At the r2SCAN level, Ga-site-doped GaSb (F-43m) with 2.7×10²⁰ Cd atoms per cm³ (1.56% of that sublattice) (neutral dopant superlattice, r2SCAN+rVV10 cell parameters of the undoped host) (remark: not checked against measurements) shows a calculated band gap change due to dopant-induced lattice strain alone of -0.018 eV.
According to r2SCAN, cubic SrTiO₃ (Pm-3m) doped with Mo on 6.25% of the Ti sites (1.0×10²¹ cm⁻³) (periodic array of neutral dopants, at the undoped r2SCAN lattice, site symmetry m-3m) (remark: not checked against measurements; another form is close in energy, and other methods may prefer it) has a calculated band gap change due to dopant-induced lattice strain alone of -0.009 eV.
At the r2SCAN level, 3C-SiC:V (F-43m, 1.56% of Si sites, [V] = 7.6×10²⁰ cm⁻³) (periodic impurity array (q = 0), undoped r2SCAN latt. params., site sym. -42m) (remark: not checked against measurements; another form is close in energy, and other methods may prefer it) shows a calculated band gap change due to dopant-induced lattice strain alone of 0.002 eV.
At the r2SCAN level, Si (Fd-3m) with Be on 0.781% of the Si sites (3.9×10²⁰ cm⁻³) (periodic array of neutral dopants, at the undoped r2SCAN lattice) (remark: not checked against measurements) shows a calculated band gap change due to dopant-induced lattice strain alone of -0.005 eV.